{"formula": "BaCa3Ni", "sg": "Pmn21", "xc": "r2SCAN+rVV10", "average volume of barium atoms by Bader partitioning [Å3]": 41.1, "average volume of calcium atoms by Bader partitioning [Å3]": 30.8, "average volume of nickel atoms by Bader partitioning [Å3]": 56.5}
{"formula": "cubic Zr4Pt2N", "sg": "Fd-3m", "xc": "r2SCAN meta-GGA", "average volume of zirconium atoms by Bader partitioning [Å3]": 13.9, "average volume of platinum atoms by Bader partitioning [Å3]": 27.1, "average volume of nitrogen atoms by Bader partitioning [Å3]": 12.7}
{"formula": "cubic ZnGeF6 (zinc hexafluorogermanate)", "sg": "Fm-3m", "xc": "r2SCAN meta-GGA", "average volume of zinc atoms by Bader partitioning [Å3]": 8.3, "average volume of germanium atoms by Bader partitioning [Å3]": 5.3, "average volume of fluorine atoms by Bader partitioning [Å3]": 14.7}
{"formula": "monoclinic TiPd8Al2", "sg": "C2/m", "xc": "r2SCAN meta-GGA", "average volume of titanium atoms by Bader partitioning [Å3]": 9.7, "average volume of palladium atoms by Bader partitioning [Å3]": 17.4, "average volume of aluminum atoms by Bader partitioning [Å3]": 6.1}
{"formula": "tetragonal Ta2MnNi9", "sg": "P4/mmm", "xc": "r2SCAN meta-GGA", "average volume of tantalum atoms by Bader partitioning [Å3]": 12.3, "average volume of manganese atoms by Bader partitioning [Å3]": 10.4, "average volume of nickel atoms by Bader partitioning [Å3]": 11.8}
{"formula": "monoclinic CrMo2S4", "sg": "C2/c", "xc": "r2SCAN meta-GGA", "average volume of chromium atoms by Bader partitioning [Å3]": 10.5, "average volume of molybdenum atoms by Bader partitioning [Å3]": 12.8, "average volume of sulfur atoms by Bader partitioning [Å3]": 20.1}
{"formula": "tetragonal BiRhIrO6", "sg": "P42nm", "xc": "r2SCAN meta-GGA", "average volume of bismuth atoms by Bader partitioning [Å3]": 14.2, "average volume of rhodium atoms by Bader partitioning [Å3]": 11.7, "average volume of iridium atoms by Bader partitioning [Å3]": 12.1, "average volume of oxygen atoms by Bader partitioning [Å3]": 11.5}
{"formula": "tetragonal ErMn2Ge2", "sg": "I4/mmm", "xc": "r2SCAN meta-GGA", "average volume of erbium atoms by Bader partitioning [Å3]": 16.6, "average volume of manganese atoms by Bader partitioning [Å3]": 13.9, "average volume of germanium atoms by Bader partitioning [Å3]": 22.2}